{"formula": "hexagonal Co3Fe", "sg": "P63/mmc", "xc": "r2SCAN", "log moment slope with log volume": 0.72, "hydrostatic bulk modulus [GPa]": 174}
{"formula": "rhombohedral AlBaPdPt", "sg": "R3m", "xc": "r2SCAN", "electrons per atom (filled shells, Ba 5p)": 6.0, "band centre from the Fermi level (filled shells, Ba 5p) [eV]": -13.60, "electrons per atom (filled shells, Pd 4d)": 9.5, "band centre from the Fermi level (filled shells, Pd 4d) [eV]": -3.02, "electrons per atom (filled shells, Pt 5d)": 9.2, "band centre from the Fermi level (filled shells, Pt 5d) [eV]": -3.20}
{"formula": "tetragonal AgBaPdSn2", "sg": "I-4m2", "xc": "r2SCAN", "states at the Fermi level [per eV per atom]": 0.48}
{"formula": "Li2Sc2HfS6", "sg": "C2/m", "xc": "r2SCAN", "volume [Å³ per atom]": 19.6}
{"formula": "monoclinic Ba2C5Ca2Ni3", "sg": "C2/m", "xc": "r2SCAN", "reflectance (450 nm) [%]": 33, "reflectance (550 nm) [%]": 33, "reflectance (633 nm) [%]": 35, "reflectance (650 nm) [%]": 36}
{"formula": "CuIBr3", "sg": "P-1", "xc": "r²SCAN+rVV10", "sizes of spin moments (with spin-orbit coupling, Cu) [μB]": 0.46}
{"formula": "monoclinic Au2MnZn6", "sg": "C2/m", "xc": "r2SCAN", "sizes of spin moments (with spin-orbit coupling, Mn) [μB]": 3.97}
{"formula": "triclinic Li8Mn2O11Pa2", "sg": "P1", "xc": "r²SCAN+U", "effective density of valence states at 300 K [per cm³]": 2.4e+20, "distance to the next valence band of its spin [eV]": 0.11, "distance to the valence top of the other spin [eV]": 0.23}
{"formula": "orthorhombic CoHo5Sb2", "sg": "Pnma", "xc": "r²SCAN+rVV10", "electrons per atom (filled shells, Sb 5p)": 3.8, "band centre from the Fermi level (filled shells, Sb 5p) [eV]": -3.17}
{"formula": "rhombohedral CuNi2Sc4", "sg": "R-3m", "xc": "r2SCAN", "field gradient Vzz (Ni) [×10²¹ V/m²]": 0.98, "field gradient's asymmetry (Ni)": 0.00, "quadrupole coupling size (Ni) [MHz]": 3.83, "highest NQR line (Ni) [MHz]": 1.92, "field gradient Vzz (Cu) [×10²¹ V/m²]": 0.20, "field gradient's asymmetry (Cu)": 0.00}
{"formula": "β-PtZr", "xc": "r2SCAN", "unscreened plasma energy of free electrons [eV]": 6.92, "lowest plasmon [eV]": 2.68, "width of clear window above plasmon [eV]": 0.00, "plasmonic quality −ε1/ε2 at 633 nm": 1.2, "sunlight absorbed by an opaque piece [%]": 33, "daylight through a 10 nm film [%]": 50}
{"formula": "cubic Be3O12SSi3Zn4", "sg": "P-43n", "xc": "r2SCAN", "mean Bader charge (Zn) [e]": 1.28, "mean Bader charge (Be) [e]": 1.76, "mean Bader charge (Si) [e]": 3.32, "mean Bader charge (O) [e]": -1.62, "mean Bader charge (S) [e]": -0.96}